Calculated properties

Ni2W(CN)8 (space group I4/mcm) was studied in r²SCAN, where its number of electrons in occupied 2p states per N atom equals 3.7 and its mean energy of the filled nitrogen 2p states measured from the valence band edge equals -5.20 eV.
Within r²SCAN, hexagonal Mg14TiCu (space group P-6m2) is found to have a number of electrons in occupied 3d states per Ti atom of 3.3, a mean energy of the filled titanium 3d states measured from the Fermi level of -0.84 eV, a number of electrons in occupied 3d states per Cu atom of 9.9 and a mean energy of the filled copper 3d states measured from the Fermi level of -2.80 eV.
Within r2SCAN+rVV10, triclinic C18H26K2N2O4S4 (space group P-1) is found to have a number of electrons in occupied 2p states per N atom of 3.1, a mean energy of the filled nitrogen 2p states measured from the valence band edge of -5.72 eV, a number of electrons in occupied 1s states per H atom of 0.6, a mean energy of the filled hydrogen 1s states measured from the valence band edge of -6.67 eV, a number of electrons in occupied 3p states per S atom of 4.4 and a mean energy of the filled sulfur 3p states measured from the valence band edge of -1.65 eV.
Within r2SCAN+U, rhombohedral LiPm2FeO6 (space group R-3) is found to have a number of electrons in occupied 5d states per Pm atom of 1.2, a mean energy of the filled promethium 5d states measured from the valence band edge of -2.65 eV, a number of electrons in occupied 3d states per Fe atom of 5.6, a mean energy of the filled iron 3d states measured from the valence band edge of -5.46 eV, a number of electrons in occupied 2p states per O atom of 4.9 and a mean energy of the filled oxygen 2p states measured from the valence band edge of -2.17 eV.